DFT-PBEsol gives Cd3SeTe2 in P-3m1, No. 164 (at p = 1.5 GPa) a lattice parameter a of 4.105 Å, a c of 10.23 Å, a mass per unit volume of 7.468 g/cm3, an average nearest-neighbor distance of 2.894 Å, a minimum first-shell coordination distance d_min of Te of 2.957 Å and a maximum distance from Te to its first-shell neighbors of 2.975 Å.